Computed values

## K2AcLaSe4 in P2/m
DFT (PBEsol) results
static relative permittivity: 12.4

## Rb₂AuCl in R3̄m, No. 166
BLYP results
static relative permittivity: 6.7